Crystal & System & Theory & Remark & Result \\
\hline
a-Ga-Zn-O (cation ratio Ga:Zn = 5:1) & Zn atom (bonded to 3 O; 2.86 Å from the defect) at interstitial H (charge -1; as H on metal; nearest metals Ga at 1.6 Å, Ga at 2.6 Å, Ga at 2.7 Å, Ga at 2.8 Å and Zn at 2.9 Å) & r2SCAN & such values missed their lab check; a learned potential made the glass; usually not the lowest form at this charge & quadrupole coupling C_Q of ⁶⁷Zn 52.0 MHz; field-gradient asymmetry η 0.43 \\
a-In-Zn-O (cation ratio In:Zn = 1:5) & Zn atom (bonded to 4 O; 2.71 Å from the defect) at interstitial H (charge -1; as a hydroxyl; nearest metals Zn at 2.5 Å, Zn at 2.6 Å, Zn at 2.6 Å, Zn at 2.7 Å and In at 2.7 Å) & HSE06 on r²SCAN geometries & such values missed their lab check; a learned potential made the glass; it may ionize in a larger cell; metals trap two of the electrons, and in HSE06 such forms are almost never as stable as charge +1; includes a lasting rearrangement of the glass & quadrupole coupling C_Q of ⁶⁷Zn 14.2 MHz \\
amorphous In-Zn oxide (In:Zn = 1:2) & Zn atom (bonded to 4 O; 2.48 Å from the defect) at interstitial H (charge +1; as a hydroxyl; nearest metals Zn at 2.5 Å, Zn at 2.5 Å, Zn at 2.7 Å, Zn at 2.7 Å and In at 2.8 Å) & LAK on r²SCAN geometries & such values missed their lab check; a learned potential made the glass & quadrupole coupling C_Q of ⁶⁷Zn 19.3 MHz \\
a-Ga-Zn-O (cation ratio Ga:Zn = 1:5) & Zn atom (bonded to 3 O; to 4 O without the defect; 2.73 Å from the defect) at an O vacancy holding one H (charge -1; as H on metal; the missing O was bonded to 1 Ga and 3 Zn; nearest metals Ga at 1.6 Å, Zn at 1.8 Å, Zn at 2.1 Å, Zn at 2.7 Å and Ga at 3.2 Å) & r2SCAN & such values missed their lab check; a learned potential made the glass; metals trap two of the electrons, and in HSE06 such forms are almost never as stable as charge +1 & quadrupole coupling C_Q of ⁶⁷Zn 58.2 MHz; field-gradient asymmetry η 0.26 \\
In-Ga-Zn oxide (amorphous, 1:3:6 metal atomic ratio) & Zn atom (bonded to 4 O; 2.28 Å from the defect) at interstitial H (charge -1; as a hydroxyl; nearest metals Zn at 2.3 Å, Zn at 2.3 Å, Zn at 2.6 Å, Zn at 2.7 Å and In at 2.8 Å) & HSE06 on r²SCAN geometries & such values missed their lab check; a learned potential made the glass; metals trap two of the electrons, and in HSE06 such forms are almost never as stable as charge +1 & quadrupole coupling C_Q of ⁶⁷Zn 24.2 MHz \\
amorphous Ga-Zn oxide (Ga:Zn = 1:1) & Zn atom (bonded to 4 O; 2.72 Å from the defect) at interstitial H (charge -1; as a hydroxyl; nearest metals Zn at 2.4 Å, Zn at 2.5 Å, Ga at 2.6 Å, Zn at 2.7 Å and Ga at 2.9 Å) & r2SCAN & such values missed their lab check; a learned potential made the glass; metals trap two of the electrons & quadrupole coupling C_Q of ⁶⁷Zn 18.3 MHz; field-gradient asymmetry η 0.32 \\
amorphous Ga-Zn oxide (Ga:Zn = 1:2) & Zn atom (bonded to 4 O; 3.88 Å from the defect) at an O vacancy with one H 4.0 Å away (charge -1; as H on metal; the missing O was bonded to 1 Ga and 2 Zn; the metals nearest to the vacant site are Zn at 1.4 Å, Zn at 1.7 Å, Ga at 2.1 Å, Ga at 3.1 Å and Zn at 3.2 Å) & r2SCAN & such values missed their lab check; a learned potential made the glass; metals trap two of the electrons, and in HSE06 such forms are almost never as stable as charge +1 & quadrupole coupling C_Q of ⁶⁷Zn -17.9 MHz; field-gradient asymmetry η 0.40 \\
melt-quenched amorphous InGaZnO4 (quench rate 270 K/ps) & Zn atom (bonded to 4 O; to 5 O without the defect; 1.87 Å from the defect) at an O vacancy (charge +2; the missing O was bonded to 1 In, 1 Ga and 1 Zn; nearest metals Zn at 1.9 Å, In at 2.2 Å, Zn at 2.5 Å, Ga at 3.1 Å and Zn at 3.4 Å) & HSE06 on r²SCAN geometries & such values missed their lab check; a learned potential made the glass; includes a lasting rearrangement of the glass & quadrupole coupling C_Q of ⁶⁷Zn 37.1 MHz \\
a-In-Zn-O (cation ratio In:Zn = 2:1) & Zn atom (bonded to 4 O at 1.88 to 2.06 Å), pristine structure from quench run 8 & LAK on r²SCAN geometries & such values missed their lab check; a learned potential made the glass & quadrupole coupling C_Q of ⁶⁷Zn -23.1 MHz \\
In-Ga-Zn oxide (amorphous, 5:1:6 metal atomic ratio) & Zn atom (bonded to 4 O; 2.60 Å from the defect) at interstitial H (charge -1; as a hydroxyl; nearest metals Zn at 2.5 Å, Zn at 2.6 Å, Ga at 2.6 Å, Zn at 2.7 Å and Zn at 3.0 Å) & LAK on r²SCAN geometries & such values missed their lab check; a learned potential made the glass; it may ionize in a larger cell; metals trap two of the electrons, and in HSE06 such forms are almost never as stable as charge +1; includes a lasting rearrangement of the glass & quadrupole coupling C_Q of ⁶⁷Zn 19.7 MHz \\
amorphous In-Ga-Zn oxide (In:Ga:Zn = 1:4:1) & Zn atom (bonded to 4 O; 2.30 Å from the defect) at an O vacancy (charge +2; the missing O was bonded to 1 In, 1 Ga and 1 Zn; nearest metals Ga at 2.0 Å, Zn at 2.3 Å, In at 2.8 Å, Ga at 3.1 Å and Zn at 3.1 Å) & LAK on r²SCAN geometries & such values missed their lab check; a learned potential made the glass; includes a lasting rearrangement of the glass & quadrupole coupling C_Q of ⁶⁷Zn 38.3 MHz \\
amorphous In-Ga-Zn oxide (In:Ga:Zn = 1:1:4) & Zn atom (bonded to 4 O at 1.93 to 2.09 Å) (the lower in coupling of 2 such), defect-free, quenched sample 6 & LAK on r²SCAN geometries & such values missed their lab check; a learned potential made the glass & quadrupole coupling C_Q of ⁶⁷Zn -19.9 MHz \\
a-In-Zn-O (cation ratio In:Zn = 1:1) & Zn atom (bonded to 4 O; 3.58 Å from the defect) at an O vacancy (charge +2; the missing O was bonded to 1 In and 2 Zn; nearest metals Zn at 2.0 Å, In at 2.1 Å, Zn at 2.4 Å, Zn at 3.4 Å and Zn at 3.4 Å) & r2SCAN & such values missed their lab check; a learned potential made the glass; includes a lasting rearrangement of the glass & quadrupole coupling C_Q of ⁶⁷Zn 22.2 MHz; field-gradient asymmetry η 0.53 \\
In-Ga-Zn oxide (amorphous, 2:3:1 metal atomic ratio) & Zn atom (bonded to 4 O; 3.71 Å from the defect) at an O vacancy with one H 2.0 Å away (charge -1; as H on metal; the missing O was bonded to 1 In and 2 Ga; the metals nearest to the vacant site are In at 1.5 Å, Ga at 2.0 Å, Ga at 2.6 Å, Zn at 3.3 Å and Ga at 3.4 Å) & HSE06 on r²SCAN geometries & such values missed their lab check; a learned potential made the glass; it may ionize in a larger cell; metals trap two of the electrons, and in HSE06 such forms are almost never as stable as charge +1 & quadrupole coupling C_Q of ⁶⁷Zn 19.5 MHz \\
a-Ga-Zn-O (cation ratio Ga:Zn = 2:1) & Zn atom (bonded to 4 O at 1.89 to 2.05 Å), pristine structure from quench run 5 & r²SCAN with semicore states & such values missed their lab check; a learned potential made the glass & quadrupole coupling C_Q of ⁶⁷Zn 22.4 MHz \\
In-Ga-Zn oxide (amorphous, 3:1:1 metal atomic ratio) & Zn atom (bonded to 4 O at 1.88 to 2.01 Å), pristine structure from quench run 6 & LAK on r²SCAN geometries & such values missed their lab check; a learned potential made the glass & quadrupole coupling C_Q of ⁶⁷Zn 20.5 MHz \\
In-Ga-Zn oxide (amorphous, 4:2:3 metal atomic ratio) & Zn atom (bonded to 3 O and 1 H; to 5 O without the defect; 1.82 Å from the defect) at an O vacancy with one H 2.2 Å away (charge -1; as H on metal; the missing O was bonded to 1 In, 1 Ga and 2 Zn; the metals nearest to the vacant site are Zn at 1.4 Å, Ga at 1.5 Å, Zn at 2.0 Å, In at 2.4 Å and Zn at 3.4 Å) & HSE06 on r²SCAN geometries & such values missed their lab check; a learned potential made the glass; it may ionize in a larger cell; metals trap two of the electrons, and in HSE06 such forms are almost never as stable as charge +1; the sign means little, as η is near 1 & quadrupole coupling C_Q of ⁶⁷Zn 15.4 MHz \\
In-Ga-Zn oxide (amorphous, 1:1:2 metal atomic ratio) & Zn atom (bonded to 4 O; 2.55 Å from the defect) at an O vacancy (charge +2; the missing O was bonded to 1 Ga and 2 Zn; nearest metals Zn at 2.4 Å, Zn at 2.5 Å, Ga at 3.0 Å, Zn at 3.1 Å and Ga at 3.3 Å) & LAK on r²SCAN geometries & such values missed their lab check; a learned potential made the glass & quadrupole coupling C_Q of ⁶⁷Zn 45.8 MHz \\
In-Ga-Zn oxide (amorphous, 3:2:1 metal atomic ratio) & Zn atom (bonded to 4 O at 1.93 to 2.06 Å), pristine structure from quench run 4 & r²SCAN with semicore states & such values missed their lab check; a learned potential made the glass & quadrupole coupling C_Q of ⁶⁷Zn 22.1 MHz \\
a-In-Zn-O (cation ratio In:Zn = 1:3) & Zn atom (neighbours O at 1.95, 1.95, 2.01 and 2.04 Å; nearest metal Zn at 2.78 Å; 2.17 Å from the defect) at interstitial H (charge +1; as a hydroxyl; nearest metals Zn at 2.2 Å, Zn at 2.3 Å, Zn at 2.5 Å, Zn at 2.7 Å and Zn at 2.7 Å) & HSE06 on r²SCAN geometries & such values missed their lab check; a learned potential made the glass; the sign means little, as η is near 1 & quadrupole coupling C_Q of ⁶⁷Zn 10.8 MHz; field-gradient asymmetry η 0.97 \\
In-Ga-Zn oxide (amorphous, 2:1:1 metal atomic ratio) & Zn atom (bonded to 4 O; to 5 O without the defect; 3.56 Å from the defect) at an O vacancy holding one H (charge -1; as H on metal; the missing O was bonded to 2 In and 1 Ga; nearest metals In at 2.0 Å, In at 2.1 Å, Ga at 2.1 Å, Zn at 2.7 Å and Zn at 3.2 Å) & r2SCAN & such values missed their lab check; a learned potential made the glass; it may ionize in a larger cell; metals trap two of the electrons, and in HSE06 such forms are almost never as stable as charge +1 & quadrupole coupling C_Q of ⁶⁷Zn 38.6 MHz; field-gradient asymmetry η 0.31 \\
amorphous In-Ga-Zn oxide (In:Ga:Zn = 1:3:2) & Zn atom (bonded to 4 O; 3.99 Å from the defect) at an O vacancy (charge 0; the missing O was bonded to 1 In, 1 Ga and 2 Zn; nearest metals In at 1.5 Å, Zn at 1.8 Å, Ga at 2.0 Å, Zn at 2.5 Å and Ga at 3.6 Å) & LAK on r²SCAN geometries & such values missed their lab check; a learned potential made the glass & quadrupole coupling C_Q of ⁶⁷Zn 26.2 MHz \\
In-Ga-Zn oxide (amorphous, 2:1:2 metal atomic ratio) & Zn atom (bonded to 4 O at 1.95 to 2.00 Å), pristine structure from quench run 7 & LAK on r²SCAN geometries & such values missed their lab check; a learned potential made the glass; the sign means little, as η is near 1 & quadrupole coupling C_Q of ⁶⁷Zn 12.7 MHz \\
a-In-Zn-O (cation ratio In:Zn = 5:1) & Zn atom (bonded to 4 O at 1.93 to 2.11 Å), pristine structure from quench run 5 & LAK on r²SCAN geometries & such values missed their lab check; a learned potential made the glass & quadrupole coupling C_Q of ⁶⁷Zn 13.8 MHz \\